{"compound": "H-terminated Si(100)-(2×1) (one H per dimer atom) vs. a-SiO2 (4.1 OH/nm²)", "system": "initial uptake of GeH4 with no inhibitor, precursor partial pressure 10 Pa", "method": "transition-state theory on HSE06-D3(BJ)//r2SCAN+rVV10 (no better than guessing on published processes)", "remark": "r2SCAN+rVV10 missed its lab check on sticking probabilities; first steps on ideal surfaces, not a film's selectivity; one patch of a glass that a learned potential made; the reference surface relaxed to a lower form; the slab has a lower form; this approach missed its lab check on selectivity", "log₁₀[r_uptake(H-terminated Si)/r_uptake(SiO2)] at 400 °C": -3.0, "log₁₀[r_uptake(H-terminated Si)/r_uptake(SiO2)] at 500 °C": -2.4, "log₁₀[r_uptake(H-terminated Si)/r_uptake(SiO2)] at 600 °C": -2.0}